Simulation summary

NiZrW3O12 in R-3; HSE06 hybrid DFT (remark: the magnetic order is undecided); max. atomic moment 1.75 μB; net magnetization 0.07 T; energy gain of the FM state over the most stable alternative spin configuration 0.0 meV per magnetic atom